## BaSr₅Te₆ (1 3 1) surface (C2/m, #12), BaSr₅Te₆ termination above BaSr₅Te₆, from the bulk band edges
r2SCAN+rVV10 results
VBM depth below vacuum: 4.7 eV

## CoF₄Li (0 0 1) surface (P2₁/c, #14), F termination above F and LiCo
r2SCAN+U results
magnetization integrated within the sphere around each topmost Co atom: 3.00 Bohr magnetons

## 4H-carborundum (P6₃mc, #186), (Ga_Si–Hᵢ) defect complex
DFT-HSE06 results
(0/2-) thermodynamic transition level above the valence band edge: 2.60 eV
(0/2-) thermodynamic transition level below the conduction band edge: 0.54 eV

## NiTiO3 (R3c), (11-20) surface, ending in O over O and O, from the bulk band edges
r2SCAN+U results
VBM depth below vacuum: 7.2 eV

## alpha-Ga4GeO8 (C2/m), F on O's site, site 4i at 0.16 0 0.22, in the growth that favours it most
r2SCAN with HSE06 band edges results
formation energy (EF = Eg/2): -0.44 eV

## Fe5Ga2B2 (Cmce), (110) surface, ending in half a plane of Fe over Fe and B
DFT-r2SCAN results
vacuum work function: 4.3 eV

## P₃Tc (0 1 1) surface (Pnma, #62), P termination above TcP₂
DFT-r2SCAN results
calculated surface electronic gap: 0.00 eV

## Ag₂CdGeTe₄ (1 1 2) surface (I-4, #82), Te termination above Ag₂CdGe and, on the other side, 3 Te termination above Ag₂CdGe
r2SCAN+rVV10 results
mean specific surface energy: 0.50 J/m2
isotropic part of the mean tensile surface stress: -0.1 N/m

## InSe₃Si (P-31m, #162), V_In
DFT-HSE06 results
remark: further charges may be stable
(3+/+) thermodynamic transition level above the valence band edge: 0.44 eV
(3+/+) thermodynamic transition level below the conduction band edge: 1.20 eV
(+/-) thermodynamic transition level above the valence band edge: 0.73 eV
(+/-) thermodynamic transition level below the conduction band edge: 0.91 eV
(-/2-) thermodynamic transition level above the valence band edge: 1.04 eV
(-/2-) thermodynamic transition level below the conduction band edge: 0.59 eV

## C₁₂H₆F₂N₂O₄Zn (Fdd2, #43)
r2SCAN+rVV10 results
monolayer thickness t (top to bottom atomic plane): 8.75 angstrom
repeat distance per layer in the bulk: 4.97 angstrom
minimum interlayer atom–atom distance: 2.28 angstrom

## Ba2MgB6O12 (R-3), neutral O vacancy, site 18f at 0.05 0.22 0.41, O-rich
DFT-r2SCAN results
defect formation energy: 5.9 eV

## BCuSSe (2 2 1) surface (Cc, #9), Se termination above CuB₂SeS and, on the other side, CuS termination above CuB₂SeS
DFT-r2SCAN results
mean specific surface energy: 0.40 J/m2
unoccupied surface-state position below the conduction band edge: 0.76 eV
isotropic part of the mean tensile surface stress: 0.3 N/m